Simulation summary

Task: estimate the r2SCAN result for the (010) surface plane of Hg₈Cd₇TiO₁₆ (C2/m).
Answer: surface energy per unit area 0.61 J m⁻²

Q: What does r2SCAN give for the (041) surface plane of OsSi₁₅C₁₆ (Cm)?
A: The surface energy per unit area is 2.45 J m⁻².

Task: estimate the r2SCAN+rVV10 result for the (103) surface of RhCd12As23 (P1) (remark: may be polar).
Answer: surface energy per unit area 0.65 J m⁻²

Task: estimate the r2SCAN+rVV10 result for the (011̄2) surface plane of RbSbTe₂ (R3̄m).
Answer: surface energy per unit area 0.32 J m⁻²

Q: What does r2SCAN give for the (112̄1) surface plane of Hf₃Co₂Au₃ (P6̄2m)?
A: The surface energy per unit area is 1.81 J m⁻².

Q: What does PBEsol give for the (101) surface plane of La₂SnSb (Cmcm)?
A: The surface energy per unit area is 0.70 J m⁻².

Q: What does r2SCAN give for the (110) surface of TiMnFe4 (F-43m)?
A: The surface energy per unit area is 2.30 J m⁻².

Q: What does r2SCAN give for the (022̄1) surface plane of rhombohedral elemental bismuth (remark: perhaps lowered by a distortion)?
A: The surface energy per unit area is 0.29 J m⁻².
Experimentally, Bi (phase not stated) has a mean surface energy of 0.5 J/m² (513 K).